Calculated properties

Compound & Symmetry & System & Method & Result \\
\hline
AgSe5Ta35Te5 & P2 & - & r2SCAN+rVV10 & elongation of the Wulff shape 1; ECS flatness 5.4; surface area fraction of the dominant form on the equilibrium crystal shape 74 %; mean specific surface energy of the Wulff polyhedron 0.72 J m⁻²; energy of formation of a 5 nm nanocrystal -0.046 eV/atom; particle sphericity from the Wulff construction 0.58 \\
AgBa2O6W & I4/m & - & r2SCAN+U & volume per atom 14.6 Å3/atom \\
Al2NbTi & I4/mmm & temperature: 1600 & PET-MAD, by classical dynamics at 300 K & coefficient of linear thermal expansion (CLTE) at room temperature from MD simulations using a universal machine-learning potential 9.9 ppm/K \\
L21 GaNi2Ta & - & - & r2SCAN & formation energy -0.37 eV/atom \\